Simulation summary

compound, symmetry, theory, density ρ [g/cc], mean nearest-neighbour distance [Å], unit cell dimension a [Å], b lattice parameter [Å], c-axis lattice parameter [Å], cell angle beta (conventional cell) [deg]
Sc3In3Y2N8, Pm, r2SCAN meta-GGA, 6.261, 2.299, 5.730, 3.305, 10.92, 99.46
InAl2N3, Cm, DFT (PBE), 4.768, 1.944, 12.08, 3.255, 7.723, 104.7